Rb2NaAcBr6 (space group P21/c) / r2SCAN+rVV10 / field gradient Vzz (Rb) -1.56 ×10²¹ V/m² / field gradient's asymmetry (Rb) 0.25 / quadrupole coupling size (Rb) 5.04 MHz / highest NQR line (Rb) 2.55 MHz / field gradient Vzz (Na) 0.176 ×10²¹ V/m² / field gradient's asymmetry (Na) 0.77
BaCu2HfSe4 (space group I222) / r2SCAN+rVV10 / field gradient Vzz (Ba) 5.30 ×10²¹ V/m² / field gradient's asymmetry (Ba) 0.38 / quadrupole coupling size (Ba) 30.2 MHz / highest NQR line (Ba) 15.5 MHz / field gradient Vzz (Cu) -7.25 ×10²¹ V/m² / field gradient's asymmetry (Cu) 0.08
FeNiRh (space group Imm2, orthorhombic) / r2SCAN meta-GGA / field gradient Vzz (Fe) 1.33 ×10²¹ V/m² / field gradient's asymmetry (Fe) 0.12 / field gradient Vzz (Ni) -5.68 ×10²¹ V/m² / field gradient's asymmetry (Ni) 0.68 / quadrupole coupling size (Ni) 22.3 MHz / highest NQR line (Ni) 12.0 MHz
La4MgZn3 (space group Pmmm) / r2SCAN meta-GGA / field gradient Vzz (Mg) -0.41 ×10²¹ V/m² / field gradient's asymmetry (Mg) 0.59 / quadrupole coupling size (Mg) 1.98 MHz / highest NQR line (Mg) 0.562 MHz
ordered ZrI0.5Br2.5 (space group Amm2, orthorhombic) / r2SCAN+rVV10 / field gradient Vzz (Zr) -12.7 ×10²¹ V/m² / field gradient's asymmetry (Zr) 0.01 / quadrupole coupling size (Zr) 54.2 MHz / highest NQR line (Zr) 16.3 MHz / field gradient Vzz (I) 13.3 ×10²¹ V/m² / field gradient's asymmetry (I) 0.95
C12H8MnN4S2 (space group C2/c, monoclinic) / r2SCAN+rVV10 / field gradient Vzz (Mn) 9.24 ×10²¹ V/m² / field gradient's asymmetry (Mn) 0.17 / quadrupole coupling size (Mn) 73.7 MHz / highest NQR line (Mn) 22.0 MHz / field gradient Vzz (S) 20.5 ×10²¹ V/m² / field gradient's asymmetry (S) 0.11
IrZn2 (space group P4/mmm) / r2SCAN meta-GGA / field gradient Vzz (Zn) 11.5 ×10²¹ V/m² / field gradient's asymmetry (Zn) 0.83 / quadrupole coupling size (Zn) 33.8 MHz / highest NQR line (Zn) 9.20 MHz
Sc3NiPd2 (space group P4/mmm, tetragonal) / r2SCAN meta-GGA / field gradient Vzz (Ni) 0.70 ×10²¹ V/m² / field gradient's asymmetry (Ni) 0.00 / quadrupole coupling size (Ni) 2.75 MHz / highest NQR line (Ni) 1.38 MHz / field gradient Vzz (Pd) -0.66 ×10²¹ V/m² / field gradient's asymmetry (Pd) 0.00